Simulation summary

Formula	Symmetry	Method	Shear modulus μ [GPa]	Young modulus [GPa]
Tc4As3	Pnma	DFT (r2SCAN)	72	191
YPd4Ga3	P63/mmc	DFT (r2SCAN)	38	103
magnesium carbodiimide (MgCN2)	I-42d	r2SCAN+rVV10	15	42
W2FeB2	P4/mbm	DFT (r2SCAN)	199	493
V2Cr4Ga3N3	I4mm	DFT (r2SCAN)	75	190
SrSn2Sb2As4	P-3m1	DFT (r2SCAN)	30	73
2H-NbS2	P63/mmc	r2SCAN+rVV10	33	81
SiCl4	Pbcn	DFT (r2SCAN)	2	4
Cs3(CN)2Cl	P-3m1	DFT (r2SCAN)	6	17
ZnMo2O4	Fd-3m	r2SCAN+U	42	116
Mn4Al11	P-1	DFT (r2SCAN)	79	185
Hf3TaRh	I4mm	DFT (r2SCAN)	48	129
NaHg4SbTe3	P-43m	r2SCAN+rVV10	16	41
Cs2SbH	I4mm	r2SCAN+rVV10	3	8
PdGe2	Pnnm	DFT (r2SCAN)	47	125
NiPd6TlH2	P4/mmm	DFT-PBEsol	52	142